With PET-OMat-S (machine-learned potential), we obtain for PtTi2ZrSi4 [#6] a min. optical phonon freq. at Γ (imag. as negative) of 58.37 1/cm.
With PBEsol, we obtain for a freestanding sheet of CdI2 a min. optical phonon freq. at Γ (imag. as negative) of 51.57 1/cm.
With PBEsol, we obtain for SiO2 [#5] a min. optical phonon freq. at Γ (imag. as negative) of 48.50 1/cm, a mean clamped-ion dielectric constant of 2.051 and a polarization-averaged long-wavelength refractive index of 1.432. Measurements on SiO2 (quartz, P3121) find a refractive index of 1.5442 (at 589 nm, 293 K). Measurements on SiO2 (α-quartz, P3121) find an electronic permittivity of 2.4.
With SevenNet-0 (machine-learned potential), we obtain for PbTaSe2 [#187] a min. optical phonon freq. at Γ (imag. as negative) of 17.57 1/cm.
Calculations on MoWSe4 [#59] (+1% axial strain in the [010] direction) with PBE+D3(BJ) yield a min. optical phonon freq. at Γ (imag. as negative) of 25.97 1/cm.
Calculations on NiTaSi4 [#166] with MACE-MPA-0 (machine-learned potential) yield a min. optical phonon freq. at Γ (imag. as negative) of 105.3 1/cm.
With GFN1-xTB (tight binding), we obtain for Ge3Si5 [#38] a min. optical phonon freq. at Γ (imag. as negative) of 58.13 1/cm.
With GFN1-xTB (tight binding), we obtain for GaB3N2P2 [#156] a min. optical phonon freq. at Γ (imag. as negative) of -39.47 1/cm.
Calculations on La2K2Si3O10 [#139] with MACE-MPA-0 (machine-learned potential) yield a min. optical phonon freq. at Γ (imag. as negative) of 73.12 1/cm.
With LDA, we obtain for Mg2SSe [#166] a min. optical phonon freq. at Γ (imag. as negative) of 140.7 1/cm.
With MACE-MPA-0 (machine-learned potential), we obtain for Ba2PbWO6 [I4/m] a min. optical phonon freq. at Γ (imag. as negative) of -67.79 1/cm.
Calculations on SnCSi6 [P-42m] with MACE-MPA-0 (machine-learned potential) yield a min. optical phonon freq. at Γ (imag. as negative) of 95.73 1/cm.
With PET-OMAD-S+D3(BJ) (machine-learned potential), we obtain for ScMgKN2 [#115] (under uniaxial strain of +2.4% in the [001] direction, other dimensions fixed) a min. optical phonon freq. at Γ (imag. as negative) of 46.90 1/cm.
With MACE-MPA-0+D3(BJ) (machine-learned potential), we obtain for InSbSe3 [#160] (under biaxial strain of -0.75% in the (0001) plane) a min. optical phonon freq. at Γ (imag. as negative) of 42.63 1/cm.
Calculations on HgCdSeTe [#160] (under 2 GPa pressure) with Stillinger-Weber (force field) yield a min. optical phonon freq. at Γ (imag. as negative) of 52.37 1/cm.
With PBE, we obtain for w-BN [#186] a min. optical phonon freq. at Γ (imag. as negative) of 474.3 1/cm.
Calculations on GaAl5P6 [#157] (under biaxial strain of +1.6% in the (0001) plane) with r2SCAN+D3(BJ)-ATM yield a min. optical phonon freq. at Γ (imag. as negative) of 103.8 1/cm.
With PBEsol, we obtain for La2Pd2Pb [P4/mbm] a min. optical phonon freq. at Γ (imag. as negative) of 48.35 1/cm.
Calculations on Co2IrSi6 [Immm] with MACE-MPA-0 (machine-learned potential) yield a min. optical phonon freq. at Γ (imag. as negative) of 95.32 1/cm.
Calculations on Y4As3F3 [#10] with SevenNet-0 (machine-learned potential) yield a min. optical phonon freq. at Γ (imag. as negative) of -27.37 1/cm.
With LDA, we obtain for a freestanding sheet of PbSe (biaxially strained in plane by -1%) a min. optical phonon freq. at Γ (imag. as negative) of 39.27 1/cm.
Calculations on Ti3WHfC5 [#160] with PET-OMat-S (machine-learned potential) yield a min. optical phonon freq. at Γ (imag. as negative) of 81.91 1/cm.
Calculations on BiNbO4 [Cmmm] with PET-OMat-S (machine-learned potential) yield a min. optical phonon freq. at Γ (imag. as negative) of -205.7 1/cm.
With PET-MAD-S 1.6 (machine-learned potential), we obtain for Ag2Cu3InSn2 [Pm] a min. optical phonon freq. at Γ (imag. as negative) of 40.63 1/cm.
With PBE, we obtain for GaPb2SbO6 [#123] a min. optical phonon freq. at Γ (imag. as negative) of -66.08 1/cm.
Calculations on wurtzite GaP with MS2 yield a min. optical phonon freq. at Γ (imag. as negative) of 76.12 1/cm.
Calculations on SiC [#187] (+1% axial strain in the [1-100] direction) with r2SCAN+rVV10 yield a min. optical phonon freq. at Γ (imag. as negative) of 61.08 1/cm.
With PET-OMAD-S (machine-learned potential), we obtain for AlB2-type HfB2 a min. optical phonon freq. at Γ (imag. as negative) of 417.0 1/cm.
Calculations on Al2PAs [#156] with PBEsol yield a min. optical phonon freq. at Γ (imag. as negative) of 46.87 1/cm, a mean clamped-ion dielectric constant of 8.961 and a polarization-averaged long-wavelength refractive index of 2.994.
With PET-OMat-S (machine-learned potential), we obtain for SnAlCe [#109] a min. optical phonon freq. at Γ (imag. as negative) of -42.56 1/cm.
With MACE-MPA-0 (machine-learned potential), we obtain for NiCoFe2 [#123] a min. optical phonon freq. at Γ (imag. as negative) of 166.9 1/cm.
With MACE-MPA-0 (machine-learned potential), we obtain for CrBiO3 [#99] (remark: not the ground state) a min. optical phonon freq. at Γ (imag. as negative) of -117.9 1/cm.